Simulation summary

Q: What does GGA-PBE give for V₆AlP (space group Pm3̄)?
A: The formation energy is -0.38 eV atom⁻¹.

Q: What does r2SCAN+rVV10 give for CsUS3 (space group R-3)?
A: The D_calc is 4.65 g/cm³, the signed distance to the hull of all other phases (positive above) is 17 meV per atom and the cohesion energy is 4.82 eV atom⁻¹.

Task: estimate the HSE result for KBiTi₂O₆ (space group R3).
Answer: theoretical minimum direct energy gap 4.12 eV
Experimentally, K0.5Bi0.5TiO3 (alloy, P4mm) has an optical gap of 3.01 eV (ceramic, direct, UV-visible).

Q: What does r²SCAN give for TlNbO₃ (space group R3̄)?
A: The D_calc is 6.53 g/cm³, the signed distance to the hull of all other phases (positive above) is -30 meV per atom and the cohesion energy is 5.73 eV atom⁻¹.